Simulation summary

La2SbN [P4/nmm] by the study of doping limits (r2SCAN+rVV10, against HSE06's band edges) => p-type doping limit above the valence-band top -0.29 eV, n-type doping limit below the conduction-band bottom -1.21 eV
SnCdAg2SeS3 [Cm] by HSE06 with spin-orbit coupling => excess of the least direct gap over the band gap by HSE06 with spin-orbit coupling 0.00 eV, narrowing of HSE06's band gap by spin-orbit coupling 0.01 eV
TiSn3O8 [Pmm2] by G0W0 with spin-orbit coupling => theoretical band gap 3.89 eV
Hf7B10N2 [P-6m2] by DFT-r2SCAN => net moment 0.00 μB per atom
TiAs2O7 [P21/c], neutral missing O atom (VO), at the O-rich extreme by DFT-HSE06 => defect formation energy 1.84 eV
TaAl3Ba3Si2O14 [P321] by DFT-HSE06 => volume 13.9 Å³ per atom
GaSi3C3N [Pmm2] by DFT-r2SCAN => density 4.03 g/cm³, energy above competing phases 64 meV/atom, cohesive energy 5.94 eV/atom
Ta7Mn3O20 [Cmmm] by DFT-r2SCAN (remark: the magnetic order is undecided) => largest atomic moment 4.12 μB, magnetisation 0.46 T, size of the spin polarisation at Fermi level 93 %, lead of parallel spins over the best other order 1 meV per magnetic atom
SrCu2SiSe4 [C2] by r2SCANh => theoretical least direct gap 1.91 eV, density 4.90 g/cm³
Y2C electride by r2SCAN+rVV10 => theoretical band gap 0.00 eV [observed: band gap 0 eV (metallic, no gap)]
Mg23Y6 [Fm-3m] by BEEF-vdW => net moment 0.00 μB per atom
Ir16Y7AsO48 [Cm] by DFT-HSE06 => theoretical band gap 0.50 eV
CsMg4SbTe3 [P21] by DFT-HSE06 => theoretical least direct gap 2.61 eV, theoretical band gap with spin-orbit coupling 2.40 eV
Co3FeSc2 [R-3m] by DFT-r2SCAN => energy of formation -0.28 eV per atom
CsCl-type CoFe(110) slab, slab: large by RPBE => adsorption energy of H by RPBE -0.46 eV, adsorption energy of N by RPBE -0.37 eV, adsorption energy of H less that of N by RPBE -0.09 eV
Cs15NaPd8I16Cl32 [Imm2] by HSEsol => volume 32.5 Å³ per atom